Task: estimate the PET-OMat-S (machine-learned potential) result for ordered In$_{0.4}$Al$_{0.6}$Sb [#160].
Answer: ΔE$_f$ -0.11 eV/atom

Q: What does DFT-PBE give for LaNaNbO$_6$Ti [#216] (remark: doubtful: it includes the strain energy of another functional's geometry)?
A: The ΔE$_f$ is -2.89 eV/atom.

Q: What does DFT-PBEsol give for an atomically thin sheet of SeSnTe?
A: The ΔE$_f$ is -0.18 eV/atom.

Q: What does DFT (LDA) give for cubic perovskite LiO$_3$W [#221]?
A: The ΔE$_f$ is -2.41 eV/atom.